Relaxed structures from a DFT study of an Al vacancy near the interface of SiO2 on the polar faces of Al0.25Ga0.75N

They can include metastable forms and reference structures, such as a clean host or a free molecule. Learned potentials proposed many of the starting structures, and made any amorphous part.

A periodic cell (Al39Ga118H12N150O146Si66, charge +2, net moment 1 μB), relaxed in HSE06:
531
Lattice="11.0371 11.4701 0 -11.9201 11.4701 0 0.8757 -0.6175 24.9292" pbc="T T T"
N 2.313 8.878 0.44
N -2.997 7.192 0.471
N -9.181 8.851 0.46
N -3.434 18.663 0.503
N -6.862 11.079 0.608
N 4.627 11.094 0.593
N -2.096 4.157 0.709
N -6.064 7.944 0.695
N 5.417 7.939 0.719
N -2.529 15.652 0.706
N 2.846 17.202 0.73
N -0.286 17.933 0.72
N 3.3 5.731 0.751
N 0.167 6.474 0.827
N -0.728 9.607 0.815
N -3.702 10.335 0.85
N -5.697 16.386 0.784
N 5.792 16.378 0.751
N 1.054 3.4 0.887
N 7.781 10.333 0.863
N -10.035 11.892 0.895
N 1.44 11.917 0.858
N -1.557 12.633 0.931
N -4.708 13.396 0.888
N 6.779 13.39 0.88
N 0.586 14.889 0.853
N -1.165 21.044 0.861
N -1.109 1.147 0.951
N -7.8 14.192 1.002
N 3.688 14.185 0.953
Ga -1.236 7.783 1.148
Ga -3.465 5.423 1.244
Ga 1.993 7.098 1.225
Ga -7.394 9.314 1.22
Ga 4.115 9.338 1.224
Ga -1.633 19.194 1.243
Ga -0.34 4.657 1.289
Ga -4.279 8.533 1.296
Ga 7.219 8.524 1.321
Al -10.426 10.071 1.291
Al 1.053 10.105 1.26
Ga -8.176 12.334 1.33
Ga 3.303 12.34 1.315
Ga -0.773 16.189 1.349
Ga -3.903 16.899 1.27
Ga 1.473 18.516 1.274
Al 5.011 6.193 1.428
Al -2.003 10.892 1.426
Al 9.486 10.862 1.444
Ga -5.134 11.574 1.354
Ga 6.351 11.568 1.358
Al 0.146 13.151 1.449
Ga -2.917 13.888 1.411
Ga 8.56 13.858 1.425
Ga 2.339 15.459 1.428
Al 4.568 17.655 1.378
Al 0.594 1.651 1.473
Ga 2.795 4.009 1.492
Ga -6.015 14.662 1.529
Ga 5.459 14.654 1.502
N -3.437 5.468 3.248
N -1.239 7.777 3.176
N -7.375 9.242 3.227
N 4.12 9.256 3.203
N 1.086 10.019 3.167
N -1.653 19.202 3.224
N 0.661 21.461 3.212
N 0.63 1.656 3.34
N -0.302 4.704 3.304
Ga 0.174 6.532 3.316
N 1.98 7.076 3.254
N -4.324 8.501 3.255
N 7.154 8.496 3.271
N -2.044 10.823 3.302
N 9.447 10.805 3.321
N -5.151 11.578 3.309
N 6.342 11.578 3.305
N -8.195 12.347 3.309
N 3.286 12.345 3.285
N 0.18 13.142 3.312
N -0.763 16.18 3.294
N -3.914 16.941 3.266
N 4.566 17.701 3.282
N 1.528 18.495 3.263
N 2.801 4.056 3.444
N 4.947 6.237 3.354
N -2.958 13.9 3.356
N 8.541 13.895 3.371
N -6.021 14.699 3.443
N 5.471 14.692 3.416
N 2.363 15.483 3.362
Ga -0.689 9.551 3.823
Ga -2.093 4.227 3.919
Ga -2.981 7.242 3.868
Al -6.064 8.001 3.857
Al 5.413 8.018 3.882
Al 2.393 8.845 3.92
Ga -3.823 10.297 3.903
Ga 7.658 10.286 3.919
Ga -6.905 11.032 3.923
Ga 4.576 11.042 3.923
Ga -9.964 11.795 3.881
Ga 1.507 11.829 3.872
Ga -1.597 12.629 3.911
Ga 9.884 12.595 3.934
Ga 3.677 14.142 3.944
Ga 0.582 14.929 3.944
Ga -2.542 15.704 3.93
Al 5.874 16.459 3.919
Al 2.817 17.231 3.909
Ga -0.281 17.966 3.881
Ga -3.413 18.708 3.908
Al 1.942 20.235 3.887
Ga -1.138 20.976 3.868
Ga 1.038 3.434 3.955
Al 3.19 5.825 4.006
Ga -4.714 13.362 3.977
Ga 6.764 13.355 3.966
Ga -7.795 14.14 3.971
Al -5.628 16.471 3.957
N 2.484 8.995 5.731
N -2.957 7.25 5.834
N -6.067 8.027 5.774
N 5.418 8.042 5.791
N -0.696 9.554 5.776
N -9.961 11.783 5.83
N 1.482 11.877 5.811
N -1.602 12.623 5.85
N 5.905 16.456 5.818
N 2.8 17.233 5.812
N 1.97 20.205 5.815
N -1.137 20.983 5.819
N 1.021 3.381 5.889
N -2.013 4.233 5.876
N -3.849 10.317 5.869
N 7.636 10.319 5.878
N -6.871 11.006 5.891
N 4.649 11.069 5.88
N 9.887 12.58 5.875
N -4.733 13.323 5.915
N 6.762 13.33 5.903
N -7.802 14.118 5.91
N 3.681 14.141 5.883
N 0.549 14.944 5.874
N -2.496 15.707 5.879
N -5.654 16.473 5.855
N -0.254 17.933 5.855
N -3.399 18.726 5.861
N 3.077 5.82 6.058
Al 4.145 9.309 6.408
Ga 1.113 10.058 6.405
Ga -2.057 10.86 6.433
Al 1.49 18.45 6.425
Ga 0.634 1.532 6.493
Ga 2.779 3.88 6.53
Ga -3.4 5.464 6.535
Ga -4.354 8.536 6.496
Ga 7.18 8.521 6.504
Al -7.34 9.254 6.455
Ga 9.438 10.765 6.457
Al -5.153 11.568 6.488
Al 6.346 11.573 6.488
Ga -8.208 12.293 6.496
Ga 3.264 12.321 6.455
Ga 0.179 13.128 6.466
Ga 8.525 13.829 6.466
Ga -2.943 13.894 6.459
Ga -6.02 14.668 6.514
Ga 5.455 14.665 6.487
Ga 2.338 15.437 6.452
Al -0.742 16.183 6.455
Ga -3.857 16.951 6.528
Ga 4.569 17.716 6.503
Ga -1.614 19.214 6.47
Ga 0.623 21.477 6.468
Al -0.332 4.349 6.589
Ga 5.005 6.317 6.585
Ga -1.428 8.043 6.564
N 1.912 6.359 6.703
N 2.013 6.753 8.062
N 4.218 9.218 8.334
N -0.726 16.131 8.338
N 1.501 18.423 8.327
N 0.664 1.549 8.432
N 2.828 3.856 8.439
N -0.284 4.617 8.373
N -1.167 7.75 8.389
N -7.284 9.217 8.367
N 1.083 10.065 8.38
N -2.02 10.749 8.364
N 9.455 10.755 8.391
N -5.143 11.564 8.383
N 6.34 11.573 8.383
N -8.231 12.328 8.447
N 3.244 12.345 8.415
N 0.218 13.036 8.408
N -2.929 13.845 8.376
N 8.552 13.844 8.379
N 5.438 14.692 8.439
N 2.379 15.382 8.386
N -1.629 19.234 8.416
N 0.64 21.547 8.432
N -3.429 5.432 8.474
N -6.404 6.238 8.494
N 5.095 6.234 8.545
N -4.322 8.468 8.454
N 7.153 8.475 8.467
N -6.041 14.684 8.465
N -3.87 16.905 8.478
Ga 2.419 8.716 8.747
Ga 0.165 6.423 8.872
Al 3.682 14.135 8.929
Ga -0.31 17.924 8.945
Ga 1.955 20.213 8.931
Ga -3.8 10.276 9.004
Ga 7.674 10.274 9.01
Ga -6.897 11.019 9.038
Ga 4.573 11.033 9.004
Al 1.533 11.823 9.019
Ga 9.875 12.547 8.993
Ga -1.594 12.567 8.97
Ga -4.691 13.365 9.032
Ga 6.768 13.368 9.032
Al -7.769 14.098 8.977
Ga 0.602 14.851 9.034
Ga -2.486 15.627 9.021
Ga 2.842 17.144 9.031
Ga 1.071 3.328 9.103
Ga -2.085 4.139 9.055
Ga 3.354 5.6 9.07
Ga -2.97 7.215 9.125
Ga -0.66 9.559 9.08
Al -9.943 11.808 9.075
Al 5.877 16.408 9.143
Ga -3.389 18.703 9.113
Ga -1.128 20.994 9.095
Al -6.046 7.994 9.157
Al 5.449 8.007 9.161
Al -5.563 16.402 9.164
N 2.375 8.621 10.71
N 0.198 6.462 10.78
N -7.815 14.171 10.806
N 3.659 14.176 10.764
N -2.034 4.085 10.945
N -3.757 10.27 10.914
N 7.71 10.276 10.925
N -1.604 12.562 10.866
N 9.869 12.568 10.888
N -2.469 15.557 10.928
N -0.27 17.941 10.867
N 1.937 20.139 10.866
N 1.004 3.278 11.023
N 3.216 5.695 11.021
N -2.917 7.223 11.044
N -6.925 11.003 11.019
N 4.538 10.995 10.994
N -9.908 11.839 11.02
N 1.566 11.823 10.969
N -4.646 13.364 10.976
N 6.823 13.369 10.974
N 0.565 14.756 10.975
N 2.777 17.176 11.01
N -6.113 8.063 11.14
N 5.36 8.054 11.136
N -0.631 9.559 11.05
N -5.585 16.377 11.115
N 5.887 16.386 11.097
N -3.371 18.697 11.05
N -1.075 21.037 11.092
Al 1.896 6.927 11.202
Al 1.449 18.404 11.189
Ga -0.268 4.656 11.516
Ga 1.212 10.003 11.511
Ga -5.102 11.562 11.52
Ga 6.358 11.56 11.518
Ga -8.092 12.443 11.534
Ga 3.37 12.447 11.471
Al 0.126 12.981 11.541
Al -2.875 13.82 11.549
Ga -0.705 16.121 11.526
Al 0.556 1.499 11.586
Al 3.945 9.288 11.582
Ga -10.281 10.029 11.6
Ga -2.025 10.817 11.559
Ga 9.444 10.81 11.567
Al 8.587 13.812 11.568
Ga -6.074 14.528 11.6
Ga 5.384 14.532 11.583
Ga 2.321 15.341 11.642
Ga 2.771 3.859 11.681
Ga -3.314 5.388 11.678
Ga -1.115 7.721 11.704
Ga -4.244 8.529 11.686
Ga 7.236 8.527 11.688
Al -7.518 9.319 11.665
Ga -3.734 16.861 11.671
Ga -1.572 19.189 11.749
Ga 5.006 6.199 11.811
Ga 4.54 17.671 11.801
O 2.643 9.604 13.019
O -6.826 13.429 13.043
O 4.635 13.449 13.025
O -8.776 9.742 13.113
O 0.226 0.888 13.185
H 2.82 3.79 13.202
O -0.078 5.219 13.22
H -0.837 7.82 13.212
O -0.188 12.381 13.151
O -2.58 13.577 13.234
H 2.383 15.233 13.163
O -4.965 11.366 13.284
O 6.497 11.39 13.284
O 8.886 13.581 13.252
O -0.52 16.593 13.258
H -1.367 19.302 13.267
O -2.758 5.244 13.376
O -3.918 8.893 13.446
O -3.205 16.707 13.38
O 7.52 8.9 13.452
O 4.982 6.03 13.628
O 4.55 17.515 13.621
O -2.375 11.017 13.702
O 9.067 11.02 13.752
Si -1.595 12.529 13.942
Si -3.96 10.384 14.036
Si 7.477 10.388 14.045
Si 9.853 12.522 13.973
Si -1.367 5.256 14.182
Si -1.819 16.682 14.194
Si 2.97 9.25 14.643
Si 4.764 13.745 14.637
O 2.834 19.159 14.611
O 3.301 7.684 14.655
Si -8.458 9.27 14.694
Si -6.692 13.722 14.657
O 4.301 10.117 14.842
O -5.52 14.863 14.782
O 5.934 14.891 14.755
O -7.068 10.025 14.938
Si 4.156 6.338 14.978
Si 3.695 17.819 14.954
O -8.167 14.164 15.145
O 3.292 14.182 15.14
O -1.249 4.005 15.183
O 3.016 5.205 15.246
O -1.386 6.563 15.165
O -1.75 15.437 15.212
O 2.552 16.688 15.207
O -1.805 17.99 15.18
O -0.838 1.453 15.493
O 6.855 10.43 15.548
O -1.265 12.898 15.474
O -4.536 10.455 15.554
O -6.283 12.464 15.563
O 5.18 12.493 15.553
O 1.186 3.204 15.691
O 0.722 14.684 15.669
Si 2.715 3.723 15.83
O -9.574 9.538 15.828
O 1.829 9.516 15.755
Si 5.318 10.913 15.823
Si 2.246 15.215 15.808
O -3.733 5.597 15.864
Si -6.079 10.899 15.87
O -4.149 17.032 15.897
Si -0.384 2.944 16.005
Si -0.838 14.393 16.004
Si 6.678 15.554 16.045
Si -4.78 15.522 16.079
O -6.447 6.568 16.325
O 5.063 6.553 16.338
Si -2.542 6.667 16.275
Si -2.957 18.113 16.29
O 8.656 8.241 16.507
O -2.856 8.259 16.517
O -0.585 9.651 16.644
O -0.982 21.098 16.633
O -3.767 14.457 16.748
O 7.715 14.504 16.696
Si 0.947 9.379 17.13
O 5.49 15.738 17.133
O -5.977 15.718 17.154
Si 0.538 20.854 17.169
Si 9.489 9.371 17.331
O 4.813 10.546 17.305
O 3.005 3.759 17.395
Si -2.027 9.383 17.355
O -6.549 10.573 17.37
O 2.521 15.28 17.373
O -0.852 3.061 17.561
O -2.889 10.728 17.649
O 8.631 10.728 17.58
O -1.281 14.494 17.568
Si 5.602 5.741 17.673
O -2.024 6.164 17.724
Si 5.139 17.228 17.656
O -2.444 17.634 17.748
O 1.063 7.925 17.885
O 0.652 19.404 17.928
Si -2.412 2.966 18.045
Si -2.832 14.416 18.082
O -10.052 10.538 18.235
O 1.437 10.522 18.192
O -4.566 6.271 18.479
O 6.93 6.255 18.497
Si 3.135 4.597 18.746
O 4.396 5.617 18.73
Si 2.68 16.08 18.743
O 3.942 17.1 18.721
O -1.617 8.892 18.846
O 8.411 13.047 18.815
O -2.038 20.379 18.836
O 1.825 5.527 18.936
Si -3.058 5.766 18.906
Si -6.537 11.02 18.924
Si 4.915 10.99 18.858
Si 8.026 11.492 18.897
O -3.022 13.045 18.889
Si -3.479 17.23 18.926
O -2.904 4.154 19.047
Si -3.447 11.502 18.982
O 1.38 17.008 18.995
O 6.453 11.349 19.079
O -7.429 12.364 19.128
O 4.058 12.351 19.088
O -3.315 15.619 19.067
Si 1.376 7.049 19.24
O -5.017 11.412 19.214
Si 0.946 18.535 19.291
Si 1.246 11.081 19.717
O 3.374 3.429 19.823
O -7.03 9.738 19.805
O 4.443 9.719 19.77
Si -10.242 11.09 19.761
O 2.946 14.886 19.784
O 1.674 12.623 19.936
O 2.103 1.165 19.979
O 2.605 7.787 19.981
Si 3.151 13.311 20.045
O 2.18 19.269 20.03
O -0.287 10.861 20.136
Si -8.339 13.322 20.086
O 0.101 6.869 20.25
Si -1.519 9.83 20.172
Si 9.941 9.845 20.165
O 8.648 10.791 20.22
O 11.183 10.867 20.182
O -2.574 6.484 20.266
O -2.813 10.77 20.284
O -3.007 17.951 20.286
O -0.34 18.383 20.288
Si -8.211 9.105 20.721
Si 3.258 9.085 20.68
O -9.35 10.247 20.807
O 2.128 10.233 20.771
Si -1.292 7.117 21.025
Si -1.742 18.608 21.054
O -1.411 8.708 21.311
O -1.913 20.199 21.312
O -7.589 13.374 21.515
O 3.912 13.362 21.467
O -6.142 11.244 22.118
O 5.354 11.228 22.097
O 3.616 8.633 22.21
O -7.84 8.677 22.253
O -1.391 6.462 22.544
Si 4.809 12.648 22.576
Si -6.68 12.66 22.616
O -1.832 17.955 22.57
O 5.349 4.207 23.247
O -5.33 8.658 23.188
O 6.114 8.655 23.215
O 4.905 15.683 23.242
O 1.541 7.339 23.322
O -0.45 15.778 23.309
O 1.111 18.808 23.271
O -1.253 1.94 23.391
O -2.699 4.119 23.408
O 0.003 4.32 23.384
O 2.753 4.716 23.407
O -4.089 6.275 23.395
O 7.386 6.271 23.418
O -5.489 13.436 23.403
O -1.732 13.421 23.404
O 6.001 13.43 23.358
O -3.147 15.612 23.424
O 2.309 16.194 23.36
Si 2.71 8.407 23.545
Ga -5.465 10.396 23.539
Ga 6.032 10.403 23.534
O 1.1 12.368 23.508
O 1.554 0.904 23.558
O 4.67 6.624 23.579
Si -2.534 6.763 23.65
O 8.714 8.341 23.589
O -2.739 8.35 23.567
O -1.148 10.376 23.638
O -3.723 10.93 23.598
O 7.777 10.923 23.592
O 4.231 18.1 23.555
Si 2.26 19.869 23.561
Ga 1.208 5.6 23.711
O -9.459 9.887 23.698
O 2.035 9.893 23.669
O 10.345 10.352 23.66
O 3.688 12.165 23.723
Ga -4.905 15.21 23.747
Ga 6.568 15.198 23.719
Ga 0.749 17.066 23.689
Si -2.973 18.225 23.686
Si -1.279 3.474 23.818
Si -5.336 7.251 23.846
O -7.79 12.161 23.771
Si -1.718 14.963 23.818
Ga -0.194 0.598 23.89
Si 4.216 5.088 23.874
Si 6.146 7.248 23.872
Ga -0.646 12.093 23.873
Si 3.758 16.566 23.856
Si -2.619 9.876 24.005
Si 8.868 9.862 24.022
Si 2.284 11.451 24.029
Si -9.192 11.433 24.064
H 0.086 9.119 24.728
H 1.992 2.747 24.794
H 7.623 12.739 24.785
H -3.879 12.755 24.794
H 1.489 14.264 24.758
H -0.342 20.523 24.771
H -6.846 13.623 24.917
H 4.652 13.601 24.869
